First-principles data

Within revPBE, Ag substituting for Cu in L10 AuCu (P4/mmm) (12.5% Ag) is found to have a near-Fermi-level density of states (DOS, window half-width ≈ 0.4 eV) of 0.271 states/eV per atom.

Ti3AlC (Pm-3m) was studied in r2SCAN, where its near-Fermi-level density of states (DOS, window half-width ≈ 0.4 eV) equals 0.632 states/eV per atom.